DFT results

A two-dimensional structure of HfSe3 was studied in PBEsol, where its ionization potential equals 5.2 eV.